First-principles data

Crystal	Symmetry	Case	Theory	Remark	Result
gallium(III) phosphide (GaP)	-	P on the Ga site, charge +1, spin 1/2, about C3v symmetry, nucleus: Ga with 4 P at 2.34 to 2.39 Å, 6.14 Å from the atom with the most spin, mean of 3 alike	PBEsol on HSE06 geometries	-	net spin on the atom (in its Voronoi cell) 0.015 electrons
α-aluminium oxide	-	substitutional Ag on the Al site, charge -1, spin 1/2, about C1 symmetry, nucleus: Ag with 6 O at 2.02 to 2.31 Å, part of the defect and with the most spin	r²SCAN on HSE06 geometries	-	net spin on the atom (in its Voronoi cell) 0.495 electrons
monoclinic hafnium dioxide	No. 14	vacancy-Nb pair (Vac_O–Nb_Hf), charge -3, spin 1, on the O site with 3 Hf at a mean 2.08 Å, about C1 symmetry, nucleus: Hf with 6 O at 2.06 to 2.36 Å, 2.87 Å from the atom with the most spin	r²SCAN on HSE06 geometries	the ground state is unsure	net spin on the atom (in its Voronoi cell) 0.130 electrons
gallium(III) nitride (GaN)	-	P-Mn pair (P_N–Mn_Ga), charge +2, spin 1, about C3v symmetry, nucleus: P with 1 Mn at 2.16 Å and 3 Ga at 2.27 Å, part of the defect, 2.16 Å from the atom with the most spin	HSE06	-	net spin on the atom (in its Voronoi cell) -0.128 electrons; net s spin on the atom (in its PAW sphere) -0.006 electrons; net p spin on the atom (in its PAW sphere) -0.094 electrons; net d spin on the atom (in its PAW sphere) 0.008 electrons
diamond-cubic Ge	Fd-3m	In on Ge's site next to a vacancy of Ge, at the measured lattice, charge 0, spin 1/2, about C2h symmetry, nucleus: Ge with 4 Ge at 2.45 to 2.46 Å, 6.34 Å from the atom with the most spin, mean of 2 alike	DD-PBE0 on HSE06 geometries	probably depends on the cell's size; sensitive to the k-mesh	net spin on the atom (in its Voronoi cell) 0.005 electrons
diamond cubic Si	Fd-3m	Al on Si's site next to Au on Si's site, charge 0, spin 1, about C3v symmetry, nucleus: Si with 3 Si at 2.34 to 2.36 Å and 1 Au at 2.42 Å, 2.42 Å from the atom with the most spin, mean of 3 alike	DD-PBE0 on HSE06 geometries	the ground state is unsure	net spin on the atom (in its Voronoi cell) 0.220 electrons
alpha-quartz SiO2	P3221	Ga on Si's site next to Ga on Si's site, charge -1, spin 1/2, about C1 symmetry, nucleus: Si with 4 O at 1.59 to 1.62 Å, 3.4 Å from the atom with the most spin	HSE06	-	net spin on the atom (in its Voronoi cell) 0.000 electrons
gallium(III) arsenide (GaAs)	-	substitutional Na on the Ga site, charge -1, spin 1/2, about C3v symmetry, nucleus: As with 3 Ga at 2.44 Å and 1 Na at 2.68 Å, with the most spin	PBEsol on HSE06 geometries	-	net spin on the atom (in its Voronoi cell) 0.367 electrons
rutile stannic oxide	No. 136	substitutional Au on the Sn site, charge 0, spin 1/2, about C2h symmetry, nucleus: Sn with 6 O at 2.01 to 2.07 Å, 3.22 Å from the atom with the most spin, mean of 2 alike	PBEsol on HSE06 geometries	-	net spin on the atom (in its Voronoi cell) 0.003 electrons
hafnium zirconate (HfZrO4)	No. 7	substitutional Y on the Hf site, polar orthorhombic phase, Hf and Zr in alternate (001) planes, charge 0, spin 1/2, about C1 symmetry, nucleus: Hf with 7 O at 2.02 to 2.22 Å, 2.21 Å from the atom with the most spin	PBEsol on HSE06 geometries	a lower, rearranged state exists; the defect's images may have set the spin's place	net spin on the atom (in its Voronoi cell) -0.011 electrons
C	Fd-3m	Al on C's site next to N on C's site, charge +1, spin 1/2, about Cs symmetry, nucleus: C with 4 C at 1.52 to 1.55 Å, 2.36 Å from the atom with the most spin, mean of 2 alike, the lower in isotropic coupling's size of 2 such	r²SCAN on HSE06 geometries	probably depends on the cell's size	net spin on the atom (in its Voronoi cell) 0.019 electrons
β-trisilicon tetranitride	-	substitutional Ag on the Si site, charge 0, spin 3/2, about Cs symmetry, nucleus: Si with 4 N at 1.71 to 1.74 Å, 4.13 Å from the atom with the most spin, mean of 2 alike	PBEsol on HSE06 geometries	-	net spin on the atom (in its Voronoi cell) 0.010 electrons
monoclinic gallia	-	Li-Fe pair (Li_Ga–Fe_Ga), charge +1, spin 3, on the Ga site with 4 O at a mean 1.84 Å and the Ga site with 6 O at a mean 2.00 Å, about C1 symmetry, nucleus: Ga with 4 O at 1.82 to 1.90 Å, 5.42 Å from the atom with the most spin	HSE06	-	net spin on the atom (in its Voronoi cell) -0.007 electrons; net s spin on the atom (in its PAW sphere) -0.005 electrons; net p spin on the atom (in its PAW sphere) -0.010 electrons; net d spin on the atom (in its PAW sphere) 0.005 electrons
3C-carborundum	No. 216	substitutional Mg on the Si site, 3C polytype, charge +1, spin 3/2, about Td symmetry, nucleus: Si with 4 C at 1.88 to 1.89 Å, 3.42 Å from the atom with the most spin, mean of 12 alike	HSE06	-	net spin on the atom (in its Voronoi cell) -0.002 electrons; net p spin on the atom (in its PAW sphere) -0.001 electrons; net d spin on the atom (in its PAW sphere) 0.001 electrons
zircon (ZrSiO4)	-	N-La pair (N_O–La_Zr), charge +1, spin 1/2, about C1 symmetry, nucleus: La with 7 O at 2.29 to 2.47 Å and 1 N at 2.64 Å, part of the defect, 2.64 Å from the atom with the most spin	HSE06	a lower, rearranged state exists	net spin on the atom (in its Voronoi cell) 0.016 electrons; net s spin on the atom (in its PAW sphere) 0.002 electrons; net p spin on the atom (in its PAW sphere) 0.009 electrons; net d spin on the atom (in its PAW sphere) 0.002 electrons; net f spin on the atom (in its PAW sphere) 0.002 electrons
zircon-type hafnium orthosilicate	-	substitutional Sb on the Hf site, charge -2, spin 1/2, about D2d symmetry, nucleus: Si with 4 O at 1.61 to 1.63 Å, 3.66 Å from the atom with the most spin, mean of 4 alike	r²SCAN on HSE06 geometries	this charge is never the stable one	net spin on the atom (in its Voronoi cell) 0.000 electrons